{"formula": "YTiGe3", "sg": "P63/mmc, no. 194", "xc": "r2SCAN", "real part of the dielectric function at 633 nm": 8.3, "imaginary part of the dielectric function at 633 nm": 20}
{"formula": "ZrIrGe2", "sg": "Immm, no. 71", "xc": "r2SCAN", "real part of the dielectric function at 633 nm": 12, "imaginary part of the dielectric function at 633 nm": 20}
{"formula": "LaMg4Cu", "sg": "Pmma", "xc": "r2SCAN", "real part of the dielectric function at 633 nm": -13, "imaginary part of the dielectric function at 633 nm": 20}
{"formula": "NiIrSi", "sg": "Pnma, no. 62", "xc": "r2SCAN", "real part of the dielectric function at 633 nm": -1.4, "imaginary part of the dielectric function at 633 nm": 25}
{"formula": "Sc2Pd3In2", "sg": "R-3m, no. 166", "xc": "r2SCAN", "real part of the dielectric function at 633 nm": -3.0, "imaginary part of the dielectric function at 633 nm": 19}
{"formula": "LaMgCo2Ge2", "sg": "P4mm, no. 99", "xc": "r2SCAN", "real part of the dielectric function at 633 nm": 4.6, "imaginary part of the dielectric function at 633 nm": 17}
{"formula": "LaCoAl2", "sg": "Cmcm, no. 63", "xc": "r2SCAN", "real part of the dielectric function at 633 nm": 1.5, "imaginary part of the dielectric function at 633 nm": 21}
{"formula": "NiGe3P4", "sg": "I-42m, no. 121", "xc": "r2SCAN", "real part of the dielectric function at 633 nm": 15, "imaginary part of the dielectric function at 633 nm": 16}